| formula | space group | system | functional | remark | result |
|---|---|---|---|---|---|
| InMnScSe3 | Cmcm, No. 63 | Tl-for-In substitution, 1 in 6 | HSE06 | not the ground state | near-Fermi-level density of states (DOS, window half-width ≈ 0.4 eV) 0.030 states/eV per atom; spin polarisation near the Fermi level -65.04 %; total spin magnetic moment of the cell 30 μ_B; largest single-site spin moment (m_max) 4.322 μ_B |
| AlBaCaPt | R3m, No. 160 | - | MS1 | - | near-Fermi-level density of states (DOS, window half-width ≈ 0.4 eV) 0.877 states/eV per atom |